Calculated properties

- HfO2/N-incorporated SiO2 on (001) silicon, mean line of the regular Si atoms inside the amorphous SiO2 on the channel's lower face in a stack: PBEsol on HSE06 geometries (remark: one small model of the interface; the frozen core made Si's shifts 12% too large in test molecules) spread (standard deviation) of initial-state 2p core-level shifts among silicon atoms 0.35 eV
- Hf0.5Zr0.5O2/SiO2 bilayer on (001) silicon, mean line of the regular Si atoms inside the amorphous SiO2 on the channel's lower face in a stack: PBEsol on HSE06 geometries (remark: one small model of the interface; the frozen core made Si's shifts 12% too large in test molecules) spread (standard deviation) of initial-state 2p core-level shifts among silicon atoms 0.53 eV
- SiO2/4H-SiC stack with (0001) and (000-1) interfaces (model 2), mean line of the regular Si atoms inside the amorphous SiO2 in a stack: PBEsol on HSE06 geometries (remark: one small model of the interface; the frozen core made Si's shifts 12% too large in test molecules) spread (standard deviation) of initial-state 2p core-level shifts among silicon atoms 0.21 eV